Compound  Space group  Theory  Result
Cl1 Pr1 S1  P21/c, No. 14  r2SCAN+rVV10  first-neighbor distance r(Pr–S) 2.82 Å; first-neighbor distance r(Pr–Cl) 2.90 Å
Cr1 Ga1 Se8 Ti3  R3m, No. 160  DFT (r2SCAN)  first-neighbor distance r(Ga–Se) 2.40 Å; first-neighbor distance r(Ti–Se) 2.48 Å; first-neighbor distance r(Cr–Se) 2.54 Å
Ca3SF3  R-3  DFT (r2SCAN)  first-neighbor distance r(Ca–F) 2.35 Å; first-neighbor distance r(Ca–S) 2.81 Å
NpO2Cl2  Pnma  DFT (r2SCAN)  first-neighbor distance r(Np–O) 1.72 Å; first-neighbor distance r(Np–Cl) 2.69 Å